Computed values

Calculations on SbNS2Cl6 (Immm) with rev-vdW-DF2 yield a formation energy of -0.5 eV per atom.